Task: estimate the DFT (LDA) result for the tetragonal (P42/nmc) phase of ZrO2 doped with B on 6.25% of cation sites, with 1.56% of the O sites vacant for charge compensation (stress-free, one quasi-random Zr30B2O63 cell) (remark: the same calculation in r2SCAN+rVV10 missed its lab check; the tetragonal cell is distorted, and is tetragonal only on average).
Answer: ⟨ε^S⟩, static relative permittivity 33.1, lowest principal static dielectric constant at constant strain 27.4, median principal value of the static relative permittivity tensor, constant strain 32.8 and largest principal low-frequency dielectric constant, clamped (fixed strain) 39.0

Q: What does transition-state theory on ωB97M-V//PBE0-D3(BJ) give for the gas-phase reaction RuCpEt(CO)2 + NH3 → RuCp(NH2)(CO)2 + C2H6 (remark: not checked against measurements; the barrier from the reactants' complex may be much higher)?
A: The log10 of the pseudo-first-order rate constant in s⁻¹ at 100 Pa of co-reactant and 200 °C is -25.6, the log10 of the pseudo-first-order rate constant in s⁻¹ at 100 Pa of co-reactant and 300 °C is -20.6 and the log10 of the pseudo-first-order rate constant in s⁻¹ at 100 Pa of co-reactant and 400 °C is -17.1.

Q: What does ωB97X-D3(BJ) give for gaseous ZrCl3(NCO) (name: trichloro(isocyanato)zirconium)?
A: The Hirshfeld charge q(Zr) is 0.73 e, the Hirshfeld charge on each Cl atom is -0.17 e and the Hirshfeld charge on the isocyanato ligand is -0.23 e.

Task: estimate the optB88-vdW//rev-vdW-DF2 result for the CH2CCHCC adsorbate on the Al/Rh-terminated RhAl(110) facet (remark: the same calculation in rev-vdW-DF2 missed its lab check).
Answer: formation energy relative to CH4(g) and H2(g) 7.05 eV

Q: What does r2SCAN+rVV10//PBE0-D3(BJ) give for the gas-phase reaction Ru(CH2CHCH2)2(cod) → Ru(cod) + CH2CHCH2CH2CHCH2 (cod: 1,5-cyclooctadiene) (remark: the same calculation in ωB97M-V missed its lab check on main-group barriers; the saddle lies below the separated products)?
A: The ΔH‡(298 K), single step is 243.8 kJ/mol.

Q: What does scalar-relativistic r2SCAN give for the Pd + Cs system (two neutral atoms in free space) (lowest electronic state found, classical scattering by the repulsive part of the potential, Pd striking Cs at rest, by laboratory energy) (remark: not checked against measurements)?
A: The nuclear contribution to the stopping cross section at 180 eV is 472 eV Å², the nuclear contribution to the stopping cross section at 540 eV is 944 eV Å², the nuclear contribution to the stopping cross section at 1801 eV is 1810 eV Å² and the nuclear contribution to the stopping cross section at 5402 eV is 2930 eV Å².

Q: What does ωB97X-D3(BJ) give for the gas-phase protolysis Co(tmeda)Cl2 + N2H4 → Co(NH2NH)(tmeda)Cl + HCl (tmeda: tetramethylethylenediamine)?
A: The entropy change of the reaction at 298 K and 1 bar is -16.0 J/(mol K) and the ZPE correction to ΔH_rxn is -14.8 kJ/mol.

Task: estimate the TASK on r2SCAN geometries result for 3C-SiC (F-43m) containing 1.5×10²¹ cm⁻³ of substitutional In_C (3.12% of the C sublattice) (periodic array of neutral dopants, at the undoped r2SCAN lattice, no spin-orbit coupling) (remark: not checked against measurements; one dopant per cell can't show mixed charge states).
Answer: ratio of free-carrier concentration in the host bands to dopant concentration 0.00